DFT results

At the r²SCAN+rVV10 level, the band of the O-H stretch of OH bonded to Hf (one mode per cell) at the reacting site after the step O-HfI3* + H2O → O-HfI2(OH)* + HI (earlier: HfI4 binds at O-H and loses I as HI) on Q³ α-cristobalite SiO2(101) surface (4.9 SiOH nm⁻²) (A_cell = 1.6 nm²) (remark: the product may have lower forms) shows an average length of the stretching bonds of 0.962 Å and a Cartesian harmonic force constant k coupling the two atoms along their bond of 49.6 eV/Å².